{"formula": "CH3CH(CH3)O* → CH3C(CH3)O* + H* on the Si-terminated C54-TiSi2(111) surface", "xc": "optB88-vdW//rev-vdW-DF2", "remark": "the same calculation in rev-vdW-DF2 missed its lab check", "activation energy from the adsorbed reactant [eV]": 1.36}